r2SCAN meta-GGA gives Au6Sn2BiSb3 (space group Amm2) a bulk modulus B of 81 GPa.
DFT (PBEsol) predicts that cubic CoIn3Mg (space group Pm-3m) has a bulk modulus B of 59 GPa.
MACE-MPA-0 (machine-learned potential) predicts that normal spinel Mg2SnO4 (space group Fd-3m) has a bulk modulus B of 148 GPa.
PET-MAD-S 1.6 (machine-learned potential) gives orthorhombic C2Nb3Ta (space group Pmn2_1) a bulk modulus B of 215 GPa.
PET-OMat-S (machine-learned potential) gives hexagonal AlCuMg2 (space group P6_3/mmc) a bulk modulus B of 66 GPa.
PET-MAD-S 1.6 (machine-learned potential) predicts that orthorhombic AlGa3V8 (space group Immm) has a bulk modulus B of 152 GPa.
PET-OMat-S (machine-learned potential) predicts that NiCuIn4 (space group P4/mmm) has a bulk modulus B of 61 GPa.
MACE-MPA-0 (machine-learned potential) gives monoclinic Al8CuGd2Ge4Pt (space group C2/m) a bulk modulus B of 80 GPa.
Stillinger-Weber (force field) predicts that Zn3Cd5Hg2Se2Te8 (space group Pm) has a bulk modulus B of 48 GPa.
HSE06 hybrid DFT gives trigonal Al2B3InP3Sb3 (space group P31m) a bulk modulus B of 90 GPa.
PET-OMat-S (machine-learned potential) gives monoclinic Fe2Pd8Sb (space group C2/m) a bulk modulus B of 143 GPa.
DFT (PBEsol) predicts that trigonal Ga2MnRh3 (space group P-3m1) has a bulk modulus B of 211 GPa.